DFT results

Nb9 O25 W1 [C2], (100) slab, a half-occupied layer of O termination above NbO
functional: r2SCAN+U
mean in-plane tensile surface stress: 1.9 N/m

InAlCl4 [Pnma], (210) surface, ending in Cl over Cl and Cl
functional: r2SCAN+rVV10
mean in-plane tensile surface stress: 0.1 N/m

Mn1 Si2 Sm1 [Cmcm], (150) slab, Mn termination above 2 Si
functional: r2SCAN
mean in-plane tensile surface stress: 0.6 N/m

Pd4 Se1 [P-42_1c], (102) slab, Pd termination above Se
functional: r2SCAN
mean in-plane tensile surface stress: 1.5 N/m

inverse perovskite Dy3InN, (110) slab, a half-occupied layer of Dy termination above DyInN
functional: r2SCAN
mean in-plane tensile surface stress: 1.5 N/m

CrRh2Te4 [C2/m], (001) surface, ending in Te over Rh
functional: r2SCAN
mean in-plane tensile surface stress: 1.1 N/m

Rh1 S6 Ta2 [C2/m], (40-1) slab, S termination above S, Ta, S and Rh
functional: r2SCAN+rVV10
mean in-plane tensile surface stress: 0.5 N/m

NiAs-type magnesium telluride, (11-24) slab, MgTe termination above MgTe
functional: r2SCAN+rVV10
mean in-plane tensile surface stress: 0.8 N/m

Ga1 La1 Ni1 [P2_1/c], (001) slab, LaGa termination above Ni
functional: r2SCAN
mean in-plane tensile surface stress: 1.0 N/m

AlB2 [P6/mmm], (10-10) surface, ending in half a plane of Al over B
functional: r2SCAN
mean in-plane tensile surface stress: 2.3 N/m

Ni1 Pd1 Si1 [P-62m], (10-10) slab, Pd termination above Si
functional: r2SCAN
mean in-plane tensile surface stress: 0.9 N/m

Ir1 Mg1 P1 [P2_1/c], (001) slab, P termination above Mg
functional: r2SCAN
mean in-plane tensile surface stress: 2.1 N/m